DFT results

With PBEsol on r2SCAN geometries, we obtain for dissolved Os in Ti (space group P63/mmc) (remark: the same calculation in r2SCAN missed its lab check on differences between solutes; this route is in doubt) an equilibrium activation energy of diffusion by vacancies, from its most stable site of 2.83 eV.

Calculations on an O atom (bonded to 3 In and 1 Ga; 2.72 Å from the defect) at an O vacancy (charge 0; the missing O was bonded to 2 In and 2 Ga; nearest metals Ga at 1.6 Å, In at 2.0 Å, In at 2.2 Å, Ga at 2.2 Å and Zn at 3.5 Å) in amorphous In-Ga-Zn oxide (In:Ga:Zn = 2:3:1) with HSE06 on r2SCAN geometries (remark: such values missed their lab check; a learned potential made the glass) yield a quadrupole coupling C_Q of ¹⁷O of 0.47 MHz.

Calculations on an unsupported ultrathin film of rutile-phase SnO<sub>2</sub> (P42/mnm) consisting of 3 cation planes parallel to (101) (uncovered surfaces) with r2SCAN+rVV10 (remark: not checked against measurements) yield a mean bond length of O bound to 2 cations (at the surface) of 1.99 Å, a mean Bader charge of O bound to 2 cations (at the surface) of -1.20 e, a mean bond length of O bound to 3 cations (at the surface) of 2.13 Å and a mean Bader charge of O bound to 3 cations (at the surface) of -1.26 e.

Calculations on a pair made of an O self-interstitial and a La-for-Al substitution in corundum (Al<sub>2</sub>O<sub>3</sub>) (charge +2, spin 1, about C1 symmetry, nucleus: O with 1 O at 1.32 Å, 2 Al at 1.88 to 2.11 Å and 1 La at 2.60 Å, 5.15 Å from the atom with the most spin) with HSE06 yield an isotropic ¹⁷O hyperfine coupling a of -12.8 MHz, an axial ¹⁷O hyperfine coupling b (A∥ = a + 2b) of -27.3 MHz, a quadrupole coupling eQVzz/h of ¹⁷O of -14.9 MHz, a field-gradient asymmetry η of 0.73, a net spin on the atom (in its Voronoi cell) of 0.285 electrons and a net s spin on the atom (in its PAW sphere) of 0.005 electrons.

With rev-vdW-DF2, we obtain for SiH<sub>3</sub>N(CH<sub>3</sub>)<sub>2</sub> adsorbed on Si-terminated CoSi<sub>2</sub>(111) precovered with 0.7 iPr-dad per nm² (1.49 nm² cell, iPr-dad: 1,4-diisopropyl-1,4-diazabutadiene) (remark: it may split as it lands) a shortest bond from adsorbate N to surface Si of 2.09 Å, a C-N bond length within the adsorbate of 1.49 Å, a N-Si bond length within the adsorbate of 1.82 Å and a longest Si-H bond length within the adsorbate of 1.50 Å.

Calculations on a single Co adatom on bare hexagonal La2O3(0001) (adsorption only, no surface reaction) with rev-vdW-DF2 (remark: the same calculation in r2SCAN+rVV10 missed its lab check) yield a binding energy against the free atom (positive if bound) of 1.50 eV.

With HSE06-D3(BJ)//r2SCAN+rVV10, we obtain for the reaction O-Ta(NMe2)4* → O-TaH(NMe2)3* + MeN=CH2 (β-hydride elimination; following O-H* + Ta(NMe2)5 → O-Ta(NMe2)4* + HNMe2; the grafted Ta is bonded to one O of the surface) on SiO<sub>2</sub>(101) (α-cristobalite, 4.9 single silanols/nm²) (A<sub>cell</sub> = 1.63 nm²) (remark: the saddle may be that of another motion) a calculated gap of the thin slab with its surface states (at the transition state) of 4.21 eV.

Calculations on (CH<sub>3</sub>)<sub>3</sub>CNH<sub>2</sub>(ads) → CH<sub>3</sub>C(CH<sub>2</sub>)(CH<sub>3</sub>)NH<sub>2</sub>(ads) + H(ads) on Ir(111) at a PF<sub>3</sub> precoverage of 2.9 nm⁻² (slab cell with a surface area of 1.03 nm²) with rev-vdW-DF2 (remark: this method missed its lab check on clean surfaces' barriers) yield an activation barrier from the adsorbed reactant of 0.84 eV and an energy of the transition state less that on the clean surface, both relative to the gas of 0.09 eV.

Calculations on anatase TiO<sub>2</sub>:Gd,Ta (1 Gd and 1 Ta at Ti sites, 16-formula-unit cell) (stress-free P1 structure, lowest-energy arrangement identified) with r2SCAN+rVV10 (remark: not checked against measurements) yield a mean bond length of Ti of 1.945 Å, a shortest bond of Ti of 1.780 Å, an effective coordination number of Ti of 5.8, a largest displacement of Ti from its ideal site of 0.20 Å, a mean bond length of Gd of 2.189 Å and a shortest bond of Gd of 2.143 Å.

With HSE06 on r2SCAN geometries, we obtain for an O atom (bonded to 2 In and 2 Zn; 2.58 Å from the defect) at an O vacancy with one H 2.6 Å away (charge -1; as H on metal; the missing O was bonded to 1 In, 1 Ga and 2 Zn; the metals nearest to the vacant site are Ga at 1.6 Å, In at 1.7 Å, Zn at 2.2 Å, Zn at 2.3 Å and Zn at 3.6 Å) in amorphous InGaZnO_x (In/Ga/Zn molar ratio 2/1/1) (remark: such values missed their lab check; a learned potential made the glass; metals trap two of the electrons, and in HSE06 such forms are almost never as stable as charge +1) a quadrupole coupling C_Q of ¹⁷O of -2.69 MHz.

Calculations on an isolated [001] nanowire with a diameter of 1.56 nm, made of orthorhombic ZrSi<sub>2</sub> (space group Cmcm) (42-atom Zr<sub>14</sub>Si<sub>28</sub> repeat unit) with PBEsol on rescaled r2SCAN geometries (remark: this method missed its lab check on elements' work functions; partly reconstructed from the ideal cut) yield a work function of 3.85 eV.

With r2SCAN, we obtain for cubic BN (F-43m) doped with O on 6.25% of the N sites (5.3×10²¹ cm⁻³) (without spin-orbit coupling, periodic arrangement of neutral dopant atoms, undoped bulk r2SCAN cell dimensions) (remark: not checked against measurements; the Fermi level is uncertain) a Fermi level above the conduction band edge of 0.766 eV.

With RPBE//rev-vdW-DF2, we obtain for the elementary step CH<sub>2</sub>C(CH<sub>2</sub>)NH* → CH<sub>2</sub>C(CH<sub>2</sub>)N* + H* on the Al/Cu-terminated η2-CuAl(001) surface, with cell axes ordered b < c < a an activation barrier from the adsorbed reactant of 1.77 eV.

Calculations on the band of the Si-N stretch of NH2 bonded to Hf and Si (one mode per cell) at the reacting site before the step N-Hf(NH2)(NEtMe)2* + NH3 → N-Hf(NH2)2(NEtMe)* + HNEtMe (earlier: Hf(NEtMe)4 binds at N-H and loses NEtMe as HNEtMe, then NH3 replaces the grafted group's NEtMe with NH2, releasing HNEtMe) on (0001)-oriented β-Si<sub>3</sub>N<sub>4</sub> with 6.0 NH<sub>2</sub> and 6.0 NH surface species per nm² (1.5 nm² per periodic cell) with rev-vdW-DF2 (remark: not checked against measurements) yield an infrared intensity (per cell, field normal to the surface) of 28 km/mol.

With r2SCAN, we obtain for an Sn atom dissolved interstitially in amorphous Zr<sub>2</sub>Al<sub>2</sub>O<sub>7</sub> (q = +2 e, Fermi level in mid-gap, arithmetic mean over the global-minimum sites of the cells) (remark: not checked against measurements; a learned potential made the glass) a solution energy (against bulk Sn) of 1.00 eV and a solution energy (against a free Sn atom) of -2.13 eV.

Calculations on V_O near the amorphous-Al<sub>2</sub>O<sub>3</sub>/SnO(001) interface (2.8 Å inside the SnO layer from interface no. 2, 4-fold Sn coordination) with HSE06+D3(BJ) (remark: one site in one model; one charge is only metastable; not converged with the cell's size; this method missed its lab check) yield a transition level above valence band of SnO (+2/+1) of -0.13 eV, a transition level below conduction band of SnO (+2/+1) of 0.37 eV, a transition level above valence band of amorphous Al2O3 (+2/+1) of 3.17 eV and a transition level below conduction band of amorphous Al2O3 (+2/+1) of 2.27 eV.

Calculations on a single Co adatom on one layer of pseudomorphic Ru on Ta(110) with transition-state theory on r2SCAN+rVV10 (remark: not checked against measurements; it's partly embedded in the top layer; functionals disagree on its spin; the slab's magnetism may be an artefact; the clean slab's structure differs between functionals; the added element's arrangement is assumed; the prefactor is assumed, and may be tenfold off) yield a rate per path of exchange with a surface atom (25 °C) of 900 s⁻¹, a rate per path of exchange with a surface atom (100 °C) of 110000 s⁻¹, a rate per path of exchange with a surface atom (250 °C) of 2.7e+07 s⁻¹ and a rate per path of exchange with a surface atom (400 °C) of 6.2e+08 s⁻¹.

With DD-PBE0 on HSE06 geometries, we obtain for Ca on Y's site next to F on O's site in cubic Y2O3 (space group Ia-3) (charge +1, spin 1/2, on the Y site with 6 O at a mean 2.28 Å, about C1 symmetry, nucleus: Y with 6 O at 2.16 to 2.55 Å, 2.55 Å from the atom with the most spin) (remark: the isotropic part lacks core polarization) an isotropic ⁸⁹Y hyperfine coupling a of 8.74 MHz and an axial ⁸⁹Y hyperfine coupling b (A∥ = a + 2b) of -2.11 MHz.

With harmonic transition-state theory on r2SCAN+rVV10//rev-vdW-DF2, we obtain for the loss of one H atom from adsorbed NH<sub>2</sub> to the Al/Ru-terminated RuAl(110) surface, leaving NH* and H* (remark: the same calculation in rev-vdW-DF2 missed its lab check on barriers; the slab's lower magnetic state isn't used) a log10 of the forward rate constant in s⁻¹ (200 °C) of 6.9, a log10 of the forward rate constant in s⁻¹ (300 °C) of 8.0, a log10 of the forward rate constant in s⁻¹ (400 °C) of 8.8 and a log10 of the backward rate constant in s⁻¹ (300 °C, per site at unit coverages) of 0.7.

Calculations on a Re-for-Zr substitution in rhombohedral Pb<sub>2</sub>ZrTiO<sub>6</sub> (space group R3m) (chemical potentials referenced to the elemental phases) with r2SCAN with HSE06 band edges (remark: not checked against measurements) yield a formation energy with Fermi level in mid gap of 6.08 eV and a most stable charge with Fermi level in mid gap of 2 e.

Calculations on the transition state in the aqueous cleavage of the Si-H bond of Si-H on the dimer of a nine-atom cage cut from Si(100) and capped with H (a cluster model of silicon) by acid hydrolysis with H3O⁺ (3 further explicit waters, etchant at 1 mol/L, direct path with no adduct; at this point: Si-O forms, Si-H breaks and H transfer) with ωB97M-V/SMD//B3LYP-D4 yield a Si-H Wiberg bond order (bond to the leaving group) of 0.41, an intrinsic atomic orbital charge on the central Si of 0.47 e, an intrinsic atomic orbital charge on the leaving H of -0.28 e and a Si-O Wiberg bond order (forming bond) of 0.51.

Calculations on BAs:S (F-43m, N_S = 5.7×10²⁰ cm⁻³, 1.56% of As sites) (without spin-orbit coupling, periodic arrangement of neutral dopant atoms, undoped bulk r2SCAN cell dimensions) with LAK on r2SCAN geometries (remark: not checked against measurements) yield a number of free electrons per dopant of 1.

With ωB97M-V/SMD//B3LYP-D4, we obtain for the intermediate formed when HO<sub>2</sub>⁻ oxidizes the Si-Ge bond of the SiGe model cluster Si(GeH<sub>3</sub>)(OH)<sub>2</sub>-GeH<sub>3</sub> in water (2 further explicit waters, etchant at 1 mol/L, multistep oxidation; at this point: adduct) a Si-Ge Wiberg bond order (bond to the leaving group) of 0.71, an intrinsic atomic orbital charge on the central Si of 1.30 e and an intrinsic atomic orbital charge on the leaving Ge of -0.01 e.

Calculations on V<sub>Ag</sub>-mediated Zn<sub>Ag</sub> diffusion in fcc Ag (path: the lowest for long-range travel) with PBEsol yield a migration barrier of 0.58 eV.